We ran transition-state theory on HSE06-D3(BJ)//r2SCAN+rVV10 on the reaction Cl* + PH2(tBu) → PH(tBu)* + HCl (PH2(tBu) = (tert-butyl)phosphine) on 2×1 reconstruction of the Si0.5Ge0.5 (100) surface terminated with one chlorine per dimerized atom (1.22 nm² cell, gas at 10 Pa) (remark: r2SCAN+rVV10 missed its lab check on sticking probabilities; a lower, reacted state exists; one random arrangement of the alloy) and found that its Arrhenius E_a of the reaction from the adsorbed state at 250 °C is 0.72 eV, its log10(k/s⁻¹) from the adsorbed state at 250 °C is 6.5, its log10(k_rev/s⁻¹) at 250 °C is 12.8 and its log10 of the reactive sticking coefficient at 250 °C is -7.9. We ran transition-state theory on rev-vdW-DF2//r2SCAN+rVV10 on HfCl4 adsorbed on a full inhibitor layer of octylphosphonic acid (bound by OctPO3H2 + NH2* → PC8H18O3* + NH3; 4.3 per nm²) on amorphous Si3N4, surface groups: 4.3 NH2/nm² + 4.3 NH/nm² (1.16 nm² cell, gas at 10 Pa) (remark: not checked against measurements; one patch of a glass that a learned potential made; the slab has a lower form; with estimated vibrations) and found that its log10(equilibrium coverage) of the molecularly adsorbed species at 250 °C, as a fraction of sites and with reactions neglected is -10.4. We ran rev-vdW-DF2//r2SCAN+rVV10 on Mo(CO)6 adsorbed on a full inhibitor layer of octylphosphonic acid (bound by OctPO3H2 → PC8H18O3* + ½ H2; 5.0 per nm²), less one molecule per cell, on pristine (100) surface of TiN (1.78 nm² cell) (remark: not checked against measurements) and found that its molecular adsorption energy, E(surface + molecule) − E(surface) − E(molecule) is -0.44 eV. We ran rev-vdW-DF2//r2SCAN+rVV10 on the reaction [C3H5O]* + HfCl4 → Cl* + [C3H5O]HfCl3 at a full inhibitor layer of acetone (bound by acetone → C3H5O* + ½ H2; 4.7 per nm²) on clean W(110) (1.48 nm² cell) (remark: not checked against measurements; the top may be a constrained point on the way into the layer) and found that its apparent barrier (transition state vs. separated reactants) is -0.29 eV. We ran transition-state theory on optB88-vdW//r2SCAN+rVV10 on the reaction O-H* + Hf(NMe2)4 → O-Hf(NMe2)3* + HNMe2 (Hf(NMe2)4 = tetrakis(dimethylamido)hafnium) at a full inhibitor layer of 1-octanethiol (bound by OctSH + OH* → C8H17S* + H2O; 4.2 per nm²) on amorphous HfO2 with 6.7 OH per nm² (1.19 nm² cell, gas at 10 Pa) (remark: not checked against measurements; from a constrained structure, not a true saddle; one patch of a glass that a learned potential made; with estimated vibrations) and found that its log10(k/s⁻¹) from the adsorbed state at 250 °C is -42.5. When the reaction Mo(CO)6 → Mo(CO)5* + CO on Si(100)-(2×1), with one NH2 and one H on each dimer, and every NH2 on the same side of the row (1.18 nm² cell, gas at 10 Pa) is calculated with transition-state theory on HSE06-D3(BJ)//r2SCAN+rVV10 (remark: r2SCAN+rVV10 missed its lab check on sticking probabilities), the Arrhenius E_a of the reaction from the adsorbed state at 250 °C is 1.39 eV, the log10(k/s⁻¹) from the adsorbed state at 250 °C is -0.4, the log10(k_rev/s⁻¹) at 250 °C is 4.2 and the log10 of the reactive sticking coefficient at 250 °C is -12.7. When the reaction Mo(MeCp)(CO)(NO)* + H2 → MoH(CO)(NO)* + MeCpH on amorphous MoO3 with 4.1 OH per nm² (a model of molybdenum's native oxide), carrying the product of Mo(MeCp)(CO)2(NO) → Mo(MeCp)(CO)(NO)* + CO (1.46 nm² cell, gas at 10 Pa) is calculated with transition-state theory on optB88-vdW//r2SCAN+rVV10 (remark: not checked against measurements; a higher saddle may lie on the way; a lower path may exist; a spin crossing wasn't calculated; one patch of a glass that a learned potential made; the precursor's own reaction is doubtful), the Arrhenius E_a of the reaction from the adsorbed state at 250 °C is 1.64 eV, the log10(k/s⁻¹) from the adsorbed state at 250 °C is -4.2, the log10(k_rev/s⁻¹) at 250 °C is 3.3 and the log10 of the reactive sticking coefficient at 250 °C is -17.3. When the reaction O-[C3H9Si]* + Cu(dmap)2 → O-Cu(dmap)* + [C3H9Si]dmap (Cu(dmap)2 = bis(1-dimethylamino-2-propoxo)copper) at a full inhibitor layer of (dimethylamino)trimethylsilane (bound by SiMe3(NMe2) + H* → SiC3H9* + C2H7N; 0.7 per nm²) on methylated amorphous SiO2 (a model of SiOCH), with 2.8 Si-CH3 and 1.4 OH per nm² (1.45 nm² cell, gas at 10 Pa) is calculated with transition-state theory on optB88-vdW//r2SCAN+rVV10 (remark: not checked against measurements; one patch of a glass that a learned potential made; the slab may have a lower form; with estimated vibrations), the log10(k/s⁻¹) from the adsorbed state at 250 °C is -2.5. When the reaction Ru(acac)(CO)2* + H2 → RuH(CO)2* + Hacac on amorphous Al2O3 with 7.2 OH per nm², carrying the product of O-H* + Ru(acac)2(CO)2 → O-Ru(acac)(CO)2* + Hacac (2.22 nm² cell) is calculated with optB88-vdW//r2SCAN+rVV10 (remark: not checked against measurements; one patch of a glass that a learned potential made; the slab has a lower form), the activation energy from the adsorbed state is 0.99 eV, the apparent barrier (transition state vs. separated reactants) is 0.37 eV, the reaction energy from the separated reactants to the adsorbed products is -0.43 eV, the overall energy change of reaction from isolated reactants to isolated products is 0.60 eV, the ΔE_r for non-interacting reactants going to non-interacting products, with the surface annealed is 0.48 eV and the byproduct desorption energy, E_des is 1.03 eV. When the reaction [C4H9S]* + Ru(tmm)(CO)3 → [C4H9S]Ru(tmm)(CO)2* + CO (Ru(tmm)(CO)3 = tricarbonyl(trimethylenemethane)ruthenium) at a full inhibitor layer of butanethiol (bound by BuSH → C4H9S* + H*; 4.4 per nm²), less one molecule per cell, on bare NiSi(010), in the setting Pnma, whose b is the shortest axis (1.13 nm² cell, gas at 10 Pa) is calculated with transition-state theory on rev-vdW-DF2//r2SCAN+rVV10 (remark: not checked against measurements; a spectator ligand has slipped on or left its metal; from a constrained structure, not a true saddle; the products lie above the transition state; the reference layer relaxed to a lower form; the slab has a lower form; with estimated vibrations), the log10(k/s⁻¹) from the adsorbed state at 250 °C is -12.6. When the reaction O-[C6H11]* + MoO2Cl2 → O-MoOCl2(O[C6H11])* at a full inhibitor layer of 3-hexyne (bound by hexyne + H* → C6H11*; 2.8 per nm²), less one molecule per cell, on model of the native oxide film on cobalt, wurtzite CoO(0001) with bridging OH at a surface density of 5.7 nm⁻² (1.40 nm² cell) is calculated with r2SCAN+rVV10 (remark: an unconfirmed saddle; its electronic state is in doubt), the QTAIM charge of the reacting C atom at the transition state is 0.74 e and the QTAIM charge of the reacting Mo atom at the transition state is 2.31 e. When pyridine adsorbed on distorted cubic TaN(100), bare (1.54 nm² cell) is calculated with rev-vdW-DF2//r2SCAN+rVV10 (remark: not checked against measurements; a structure isn't fully relaxed; its electronic state is in doubt; the ideal slab's distortion is peculiar to this cell), the molecular adsorption energy, E(surface + molecule) − E(surface) − E(molecule) is -2.22 eV. When the reaction Ru(EtCp)2 → Ru(EtCp)* + EtCp* (Ru(EtCp)2 = bis(ethylcyclopentadienyl)ruthenium) at a full inhibitor layer of aniline (bound by aniline → C6H6N* + ½ H2; 3.0 per nm²) on clean Rh(111) (0.99 nm² cell, gas at 10 Pa) is calculated with transition-state theory on optB88-vdW//r2SCAN+rVV10 (remark: not checked against measurements; a product has no bond to the surface, and might desorb; an unconfirmed saddle; crowded by its periodic images; its electronic state is in doubt; r2SCAN+rVV10's magnetism here may be an artefact; the inhibitors move aside, over an unknown barrier; the product can fall back, so it assumes a further step that takes 1 s; with estimated vibrations), the log10(r_net / s⁻¹) per site at 150 °C, competing reactions neglected is -32.4, the log10(r_net / s⁻¹) per site at 250 °C, competing reactions neglected is -25.7 and the log10(r_net / s⁻¹) per site at 350 °C, competing reactions neglected is -23.6. When (2,4-dimethylpentadienyl)(ethylcyclopentadienyl)ruthenium adsorbed on a full inhibitor layer of acetic acid (bound by AcOH → C2H3O2* + ½ H2; 6.7 per nm²) on clean Cu(111) (1.48 nm² cell, gas at 10 Pa) is calculated with transition-state theory on r2SCAN+rVV10 (remark: not checked against measurements; with estimated vibrations), the log10(equilibrium coverage) of the molecularly adsorbed species at 250 °C, as a fraction of sites and with reactions neglected is -11.6. We ran transition-state theory on HSE06-D3(BJ)//r2SCAN+rVV10 on H2 adsorbed on AlN(0001), with NH2 on three in four of the top Al atoms and NH3 on the rest, carrying the product of Ru(chd)(CO)3 → Ru(chd)(CO)2* + CO (1.00 nm² cell, gas at 10 Pa) (remark: not checked against measurements; the polar slab has an unscreened field) and found that its log10(equilibrium coverage) of the molecularly adsorbed species at 250 °C, as a fraction of sites and with reactions neglected is -8.8. We ran r2SCAN+rVV10 on the reaction SiH(NMe2)3 → Si(NMe2)3* + H* (SiH(NMe2)3 = tris(dimethylamino)silane) at a full inhibitor layer of butanethiol (bound by BuSH → C4H9S* + ½ H2; 5.7 per nm²), less one molecule per cell, on bare Ru(0001) (1.57 nm² cell) and found that its QTAIM charge of the reacting Ru atom at the transition state is 0.07 e, its QTAIM charge of the reacting Si atom at the transition state is 2.99 e and its QTAIM charge of the reacting H atom at the transition state is -0.63 e. We ran transition-state theory on rev-vdW-DF2//r2SCAN+rVV10 on tricarbonyl(2,3-dimethylbutadiene)ruthenium adsorbed on hydroxylated wurtzite ZnO(0001), with 5.6 bridging OH per nm² (1.08 nm² cell) (remark: not checked against measurements; a lower, reacted state exists; the polar slab has an unscreened field) and found that its log10(k_des/s⁻¹) for molecular desorption at 150 °C is 11.9. We ran rev-vdW-DF2//r2SCAN+rVV10 on the reaction C6H11O* + H2 → C6H12O + H* at a full inhibitor layer of 3-hexyne (bound by hexyne + H* → C6H11*; 2.7 per nm²) on W native oxide, modeled as a-WO3 with 4.1 OH/nm² (1.46 nm² cell) (remark: r2SCAN+rVV10 missed its lab check on layers' densities and losses; one patch of a glass that a learned potential made) and found that its activation energy from the adsorbed state is 2.26 eV, its apparent barrier (transition state vs. separated reactants) is 2.22 eV, its reaction energy from the separated reactants to the adsorbed products is 1.10 eV, its overall energy change of reaction from isolated reactants to isolated products is 1.51 eV and its byproduct desorption energy, E_des is 0.41 eV. When MoO2Cl2 adsorbed on (0001) facet of hexagonal La2O3 bearing 10.0 hydroxyl (OH) groups per square nanometer (1.20 nm² cell) is calculated with transition-state theory on r2SCAN+rVV10 (remark: not checked against measurements; includes a surface proton's move; the slab has a lower form; the surface has many forms, and lower ones may exist), the Arrhenius E_a for molecular desorption at 250 °C is 3.06 eV, the log10 of the attempt frequency for molecular desorption in s⁻¹ at 250 °C is 18.9, the log10(k_des/s⁻¹) for molecular desorption at 150 °C is -17.6, the log10(k_des/s⁻¹) for molecular desorption at 250 °C is -10.6, the log10(k_des/s⁻¹) for molecular desorption at 350 °C is -5.9 and the log10(k_des/s⁻¹) for molecular desorption at 450 °C is -2.5. We ran transition-state theory on rev-vdW-DF2//r2SCAN+rVV10 on the reaction Mo(MeCp)(CO)2(NO) → Mo(CO)2(NO)* + MeCp* (Mo(MeCp)(CO)2(NO) = dicarbonyl(methylcyclopentadienyl)(nitrosyl)molybdenum) on amorphous Ta2O5 with 4.7×10¹⁴ OH/cm² (1.27 nm² cell, gas at 10 Pa) (remark: this method missed its lab check on sticking probabilities; one patch of a glass that a learned potential made; the saddle may be that of another motion; the slab has a lower form; with estimated vibrations) and found that its log10(k/s⁻¹) from the adsorbed state at 250 °C is -4.6. When the reaction Ru(chd)(CO)3 → Ru(chd)(CO)2* + CO* (Ru(chd)(CO)3 = tricarbonyl(1,3-cyclohexadiene)ruthenium) on disordered RuO2 layer on Ru(0001), with 3.8 OH per nm² (a model of ruthenium's native oxide) (1.57 nm² cell) is calculated with rev-vdW-DF2//r2SCAN+rVV10 (remark: r2SCAN+rVV10 missed its lab check on barriers; its electronic state is in doubt; one patch of a glass that a learned potential made), the apparent barrier (transition state vs. separated reactants) is 0.13 eV. We ran optB88-vdW//r2SCAN+rVV10 on MoF6 adsorbed on a full inhibitor layer of bis(dimethylamino)dimethylsilane (bound by SiMe2(NMe2)2 → SiC6H17N2* + ½ H2; 2.0 per nm²), less one molecule per cell, on clean Mo(110) (1.54 nm² cell) (remark: not checked against measurements) and found that its molecular adsorption energy, E(surface + molecule) − E(surface) − E(molecule) is -4.53 eV. When the reaction Ru(tmm)(CO)3 → Ru(tmm)(CO)2* + CO (Ru(tmm)(CO)3 = tricarbonyl(trimethylenemethane)ruthenium) at a full inhibitor layer of ethanol (bound by EtOH + OH* → C2H5O* + H2O; 4.5 per nm²) on hydroxylated monoclinic ZrO2(-111), with 4.5 bridging OH per nm² (1.33 nm² cell) is calculated with r2SCAN+rVV10 (remark: not checked against measurements; a higher saddle may lie on the way; from a constrained structure, not a true saddle; the constraint may raise the top), the apparent barrier (transition state vs. separated reactants) is 2.67 eV, the activation energy from the adsorbed state is 3.22 eV and the change in transition-state energy on inhibition, inhibited minus uninhibited, most favourable site on each surface is 1.97 eV.